At the r²SCAN level, Sc3S4 (space group Pm-3m, No. 221) shows a ρ of 3.18 g/cm3, an energy above the convex hull of competing phases of 115 meV atom⁻¹, a cohesive energy of 5.52 eV atom⁻¹ and a density of states at the Fermi level of 0.22 per eV per atom.

At the r2SCAN+rVV10 level, HgZnGeTe4 (space group I-4) shows a ρ of 6.27 g/cm3, an energy above the convex hull of competing phases of 22 meV atom⁻¹ and a cohesive energy of 2.56 eV atom⁻¹.

According to r2SCAN+rVV10, LiTaIrGa (space group F-43m, No. 216) has a ρ of 13.16 g/cm3, an energy above the convex hull of competing phases of -101 meV atom⁻¹ and a cohesive energy of 5.79 eV atom⁻¹.

According to GGA-PBEsol, Nb3Tc4In2 (space group I4/mmm) has a ρ of 9.91 g/cm3, an energy above the convex hull of competing phases of 82 meV atom⁻¹ and a density of states at the Fermi level of 0.56 per eV per atom.

At the r²SCAN level, Ag3PbGe4P6 (space group Fmm2, No. 42) shows a ρ of 5.78 g/cm3, an energy above the convex hull of competing phases of -1 meV atom⁻¹ and a cohesive energy of 3.43 eV atom⁻¹.

According to r²SCAN, ScSnS3 (space group P3_112, No. 151) has a ρ of 3.56 g/cm3, an energy above the convex hull of competing phases of 52 meV atom⁻¹ and a cohesive energy of 4.52 eV atom⁻¹.

According to r²SCAN, K2Ba2Mg7Ga4F24 (space group Fd-3m, No. 227) has a ρ of 3.98 g/cm3, an energy above the convex hull of competing phases of 115 meV atom⁻¹ and a cohesive energy of 4.62 eV atom⁻¹.

At the r²SCAN level, PaTcGe (space group Pnma, No. 62) shows a ρ of 11.58 g/cm3, an energy above the convex hull of competing phases of 4 meV atom⁻¹, a cohesive energy of 6.08 eV atom⁻¹ and a density of states at the Fermi level of 0.30 per eV per atom.

At the r2SCAN+U+rVV10 level, MnZrCl4 (space group P3m1, No. 156) shows a ρ of 3.65 g/cm3.

At the r²SCAN level, Ni2AlSi3 (space group P-4m2, No. 115) shows a ρ of 4.78 g/cm3, an energy above the convex hull of competing phases of -20 meV atom⁻¹, a cohesive energy of 4.96 eV atom⁻¹ and a density of states at the Fermi level of 0.17 per eV per atom.

According to r²SCAN, CsBa5Ta4Nb2O18 (space group P-6m2, No. 187) has a ρ of 7.84 g/cm3, an energy above the convex hull of competing phases of 81 meV atom⁻¹, a cohesive energy of 6.60 eV atom⁻¹ and a density of states at the Fermi level of 0.17 per eV per atom.

According to PBE0, RbTlEr4Ta2W4O24 (space group P2, No. 3) has a ρ of 8.47 g/cm3 and an energy above the convex hull of competing phases of 28 meV atom⁻¹.

According to r2SCAN+rVV10, NiHf3Se6 (space group P6_3cm, No. 185) has a ρ of 7.94 g/cm3, an energy above the convex hull of competing phases of 41 meV atom⁻¹ and a cohesive energy of 5.47 eV atom⁻¹.

According to r2SCAN+U, CsCuO2 (space group Cmcm, No. 63) has a ρ of 4.33 g/cm3 and an energy above the convex hull of competing phases of -30 meV atom⁻¹.

According to r²SCAN, InGa2AlS4 (space group P3m1) has a ρ of 3.59 g/cm3, an energy above the convex hull of competing phases of 94 meV atom⁻¹ and a cohesive energy of 3.74 eV atom⁻¹.

At the r²SCAN level, Sc4SiB4S (space group P-6m2, No. 187) shows a ρ of 3.56 g/cm3, an energy above the convex hull of competing phases of 143 meV atom⁻¹, a cohesive energy of 5.85 eV atom⁻¹ and a density of states at the Fermi level of 0.43 per eV per atom.

At the r²SCAN level, BN (space group P63/mmc) shows a ρ of 2.21 g/cm3, an energy above the convex hull of competing phases of -1220 meV atom⁻¹ and a cohesive energy of 6.87 eV atom⁻¹. Experiment gives it a density of 2.25 g/cm³ (graphite-like, crystal specific gravity) and a cohesive energy of 6.6 eV per atom (hexagonal).

At the r²SCAN level, Dy2MgSn2 (space group P4/mbm) shows a ρ of 7.45 g/cm3 and a density of states at the Fermi level of 0.309 per eV per atom.

According to r2SCAN+U, SrThV2O8 (space group P2_1/c, No. 14) has a ρ of 5.54 g/cm3 and an energy above the convex hull of competing phases of 12 meV atom⁻¹.

At the r2SCAN+rVV10 level, CsPrGaPS2 (space group Cmcm) shows a ρ of 4.09 g/cm3 and an energy above the convex hull of competing phases of 140 meV atom⁻¹.

According to r2SCAN+rVV10, YCo4Sn3Sb9 (space group Cm) has a ρ of 7.91 g/cm3 and a cohesive energy of 3.73 eV atom⁻¹.

At the r²SCAN level, LaP3N6 (space group Pa-3, No. 205) shows a ρ of 4.10 g/cm3, an energy above the convex hull of competing phases of 13 meV atom⁻¹ and a cohesive energy of 5.19 eV atom⁻¹.

According to vdW-DF3-opt2, Ba3Al2Ge3 (space group P-62m) has a ρ of 4.68 g/cm3, an energy above the convex hull of competing phases of 46 meV atom⁻¹ and a density of states at the Fermi level of 0.39 per eV per atom.

At the r²SCAN level, Ga11Ti2V11O48 (space group P1, No. 1) shows a ρ of 5.16 g/cm3, an energy above the convex hull of competing phases of 39 meV atom⁻¹ and a cohesive energy of 5.55 eV atom⁻¹.

At the r2SCAN+rVV10 level, Ba3Sb2As2 (space group Fdd2, No. 43) shows a ρ of 5.23 g/cm3, an energy above the convex hull of competing phases of 25 meV atom⁻¹ and a cohesive energy of 3.75 eV atom⁻¹.

At the r²SCAN level, Sc3GeB (space group Pm-3m, No. 221) shows a ρ of 3.82 g/cm3, an energy above the convex hull of competing phases of 171 meV atom⁻¹, a cohesive energy of 5.02 eV atom⁻¹ and a density of states at the Fermi level of 0.22 per eV per atom.

According to r²SCAN, Y3CN (space group C2/m, No. 12) has a ρ of 5.03 g/cm3, an energy above the convex hull of competing phases of 48 meV atom⁻¹, a cohesive energy of 5.94 eV atom⁻¹ and a density of states at the Fermi level of 0.41 per eV per atom.

At the r²SCAN level, TbCuGeH2 (space group P6_3/mmc, No. 194) shows a ρ of 8.37 g/cm3 and a density of states at the Fermi level of 0.048 per eV per atom.

At the r2SCAN+rVV10 level, Li2Cd3GeTe3Se2S (space group P1) shows a ρ of 5.10 g/cm3, an energy above the convex hull of competing phases of 32 meV atom⁻¹ and a cohesive energy of 2.98 eV atom⁻¹.

According to r²SCAN, Pt3AlO6 (space group P2_1/m, No. 11) has a ρ of 9.96 g/cm3, an energy above the convex hull of competing phases of 112 meV atom⁻¹, a cohesive energy of 4.93 eV atom⁻¹ and a density of states at the Fermi level of 0.04 per eV per atom.

According to r²SCAN, iron palladium (space group P4/mmm, No. 123) has a ρ of 9.84 g/cm3, an energy above the convex hull of competing phases of 4 meV atom⁻¹, a cohesive energy of 4.50 eV atom⁻¹ and a density of states at the Fermi level of 0.62 per eV per atom.

According to r²SCAN, Na4Al2TaNbO10 (space group P2_1, No. 4) has a ρ of 4.46 g/cm3 and a cohesive energy of 5.81 eV atom⁻¹.